{"compound": "BaMoF6", "system": "(11-20) film, about 11 Å thick (on the ordered crystal's own axes), with H for the outermost F", "method": "r²SCAN", "largest local spin magnetic moment μ_spin [Bohr magnetons]": 1.241}
{"compound": "NiNbTa", "space_group": "Fmmm, no. 69", "system": "(110) surface, 4.2 Å slab", "method": "GGA-PBEsol", "mean density of states in a window of roughly ±0.2 eV centred on E_F [states/eV per atom]": 1.304}
{"compound": "ordered Mg0.5Zn1.5CuO3", "space_group": "P31m, no. 157", "method": "r2SCAN+D3(BJ)", "mean density of states in a window of roughly ±0.4 eV centred on E_F [states/eV per atom]": 0.329, "spin polarization ratio near the Fermi energy [%]": -81.19, "largest local spin magnetic moment μ_spin [Bohr magnetons]": 0.648}
{"compound": "Sn3Rh9Y3Si2", "space_group": "P-62m, no. 189", "method": "r²SCAN", "mean density of states in a window of roughly ±0.4 eV centred on E_F [states/eV per atom]": 0.270}